Calculated properties

Task: estimate the r2SCAN ΔSCF on r2SCAN+rVV10 geometries result for a surface Si atom (bonded to 3 Si, and to In of the adsorbate; 0.4 Å below the adsorbate-free surface's top heavy atom; one of 2 alike) beside reacted InCl3 (split into In (on Si) and 3 × Cl (on Si)) on bare Si(100), with buckled dimers (p(2×2)) (coverage 0.85 per nm²) (remark: its lab check passed, but had no case like this; other products may be lower).
Answer: Si 2p3/2 binding energy (referenced to the vacuum level of the adsorbate-free surface, calibrated to one measured line) 104.31 eV, ΔBE(Si 2p3/2) vs. the substrate peak 0.06 eV, initial-state contribution to the substrate-referenced silicon 2p3/2 binding-energy shift 0.32 eV and Si 2p3/2 final-state shift vs. the substrate line -0.26 eV

Q: What does rev-vdW-DF2 give for the reaction Hf(HN(CH3)2)N* → HfN* + HN(CH3)2* on Hf/N-terminated HfN(100)?
A: The d_TS(Hf-N), breaking bond is 2.65 Å, the ν_imag of the transition state (magnitude, slab frozen) is 91 cm-1, the net Bader charge of the adsorbate at the transition state is -0.30 e and the zero-point energy correction to the forward activation energy is -0.04 eV.